Ag1 La1 O2 in R-3m, at 2.5 GPa | PBEsol | frequency of the lowest Γ-point optical mode (negative values denote imaginary frequencies) 86.33 1/cm | average ε∞ 4.990 | mean long-wavelength refractive index 2.234 | linear birefringence (e-ray index minus o-ray index) -0.088